{"compound": "RuSn₂", "space_group": "No. 140", "method": "DFT-r2SCAN", "formation energy per atom [eV per atom]": -0.10}
{"compound": "Co₃RhRu₂Ta₂", "space_group": "No. 12", "method": "DFT-PBEsol", "frequency of the lowest Γ-point optical mode (negative values denote imaginary frequencies) [cm-1]": 72.04, "electron-phonon coupling parameter": 0.383, "conduction-electron mean free path at 300 K [nm]": 5.523}
{"compound": "BiIn3Se6", "space_group": "Pm", "method": "B1WC", "computed smallest valence-to-conduction band gap at the same k-point [eV]": 1.844}
{"compound": "C₈PbSi₇", "space_group": "No. 115", "method": "PET-OMAD-S+D3(BJ) (machine-learned potential)", "Hill shear modulus [GPa]": 156.3, "isotropic Young's modulus in the Voigt–Reuss–Hill (VRH) scheme [GPa]": 372.5, "c11 [GPa]": 445.1, "c12 [GPa]": 29.98, "c13 [GPa]": 130.2, "c33 [GPa]": 341.1}